* hexagonal Rh3Ni (P63/mmc, hexagonal), pressure: 8 GPa: LDA net magnetization 0.43 μB/atom
* hexagonal MgLu2B6 (P6/mmm, hexagonal), P6/mmm ordering, 33% unlike pairs: HSE06 DOS within ~0.4 eV of EF 0.150 states/eV per atom
* orthorhombic FeAu2In (Pmmm, orthorhombic), uniaxial ε_[100] = +3%, ε⊥ = 0: BEEF-vdW DOS within ~0.4 eV of EF 0.630 states/eV per atom, largest local spin magnetic moment μ_spin 2.647 μ_B
* tetragonal TiCoNi2 (P4/mmm, tetragonal), (001)-plane biaxial strain: -2%: PBEsol strain perpendicular to the (001) plane 1.923 %
* orthorhombic Fe7Ni (Pmmm, orthorhombic): MACE-MPA-0 (machine-learned potential) incompressibility 194 GPa
* CsScMnCl6 (P312): r2SCAN computed E_gap 3.11 eV
* Mg2SnO4 (C2/m): CAM-B3LYP computed minimum direct band gap 7.702 eV, median optical excitation energy 15.00 eV
* trigonal AgHf2N3 (P-3m1, trigonal): LDA lowest ω_opt(Γ) (< 0 if imaginary) -61.21 1/cm